When matlockite-type BaBrF (P4/nmm) is calculated with Boltzmann equation in r2SCAN, the max-to-min anisotropy ratio of the phonon thermal conductivity at room temperature from r²SCAN BTE calculations is 1.53, the lowest directional κL at room temperature (r2SCAN, phonon BTE) is 1.73 W m-1 K-1, the mean phonon Γ/ω (r2SCAN, 300 K) is 2.5 % and the average lattice thermal conductivity at room temperature from the Boltzmann transport equation with r2SCAN is 2.35 W m-1 K-1. When Tb3GaTe2 (Immm) is calculated with Boltzmann equation in the hybrid HSE06 (remark: without scattering by electrons; metallic, and in good metals electrons carry most of the heat; the lattice part leaves out scattering by electrons, so may be too high), the κph anisotropy ratio (max/min, 300 K, HSE06-BTE) is 1.24, the HSE06 lattice thermal conductivity along the least conductive direction at room temperature is 9.90 W m-1 K-1 and the orientationally averaged κph at room temperature from the BTE with HSE06 force constants is 10.92 W m-1 K-1. When BaTa2O3(PO4)2 (R-3c) is calculated with r2SCAN meta-GGA, the r2SCAN Boltzmann-transport lattice thermal conductivity κl along the best-conducting direction at room temperature is 2.05 W m-1 K-1. We ran r2SCAN meta-GGA on CuAl3As2Se2 (P-4m2) and found that its r2SCAN-calculated ε_inf is 7.59. We ran AMSET without the carriers' screening of phonons (r2SCAN's bands fitted to HSE06's, with spin-orbit coupling) on AgZn2GaSe4 (I-42m) and found that its electron mobility at 600 K (AMSET) is 186 cm²/(V s), its n-type PF_max at 600 K calculated with AMSET is 4.8 μW/(cm K²), its Seebeck coefficient calculated with AMSET at 600 K and an electron concentration of 10¹⁹ cm⁻³ is -150 μV/K, its ZT at optimal n-type doping (T = 600 K, assumed κL) is 0.24, its AMSET-calculated n-type mobility at 600 K along the axis with the second-highest mobility is 179 cm²/(V s) and its Fröhlich scattering rate for electrons in the pristine material at 600 K is 62.2 per ps. We ran r2SCAN+U on Na2MnTeO6 (R3) (remark: the magnetic order is undecided) and found that its site magnetic moment (max.) is 2.64 μ_B, its μ_0M_s is 0.29 T and its min(E_non-FM) − EFM is 0.0 meV per magnetic atom. We ran r2SCAN meta-GGA on GaSiO3 (P-31m) and found that its E_f is -2.46 eV per atom. We ran r2SCAN+U+rVV10 on Mn3Fe4V6O24 (P-1) and found that its V/N is 12.6 Å³/atom. We ran r2SCAN+D4 on SiSe (Pnma) and found that its E_f is 0.01 eV per atom. We ran r2SCAN meta-GGA on D023 zirconium trialuminide (I4/mmm) and found that its net spin moment is 0.00 Bohr magnetons per atom. We ran r2SCAN meta-GGA on Mg2ZnS3 (Cmc21) and found that its E_f is -1.42 eV per atom. When the (110) surface of Ruddlesden–Popper Sr3Ti2O7 (I4/mmm) is calculated with r2SCAN meta-GGA, the E_surf is 1.08 J m⁻². When Cu2Al2TeSe3 (C2) is calculated with r2SCAN meta-GGA, the lattice thermal conductivity along the a axis at room temperature from the Boltzmann transport equation with r2SCAN is 6.11 W m-1 K-1, the BTE-calculated b-direction phonon thermal conductivity κph at room temperature in r2SCAN is 5.44 W m-1 K-1, the κL along c at room temperature (r2SCAN-BTE) is 5.81 W m-1 K-1, the mean free path above which phonons carry half of the heat at room temperature (Boltzmann transport, r²SCAN) is 151.8 nm, the mean κ_lat at room temperature with no phonon–isotope scattering (r2SCAN phonon BTE) is 5.80 W m-1 K-1 and the four-phonon contribution to the total scattering rate of heat-carrying phonons at room temperature (BTE, r2SCAN) is 13.5 %. We ran r2SCAN+rVV10 on Y2AlTe (Cmcm) and found that its net spin moment is 0.00 Bohr magnetons per atom. We ran r2SCAN+rVV10 on Zr2Ga3 (Fdd2) and found that its ratio of the second-largest to the largest principal plasma energy is 0.78, its solar-weighted absorptance of a planar surface is 47 %, its localised surface plasmon Q factor (−ε1/ε2) for 800 nm light is 0.00, its optical reflectivity at a wavelength of 800 nm is 53 % and its reflectance contrast between polarisations at 800 nm is 5 points. We ran HSE06 hybrid DFT on Ag3PSe4 (I-42m) and found that its computed energy band gap is 1.28 eV.